Calculated properties

a-In-Zn-O (cation ratio In:Zn = 1:1), O atom (bonded to 1 In and 3 Zn at 1.98 to 2.09 Å), defect-free quenched configuration #4 by DFT (r2SCAN) (remark: such values missed their lab check; a learned potential made the glass; the sign means little, as η is near 1) -> C_Q(¹⁷O) 3.20 MHz, quadrupole asymmetry parameter η 0.99
low-density amorphous structure of InGaZnO4 at 5.24 grams per cubic centimetre, O atom (bonded to 1 In and 2 Ga at 1.89 to 2.19 Å), defect-free quenched configuration #4 by r²SCAN with semicore states (remark: such values missed their lab check; a learned potential made the glass) -> C_Q(¹⁷O) 5.38 MHz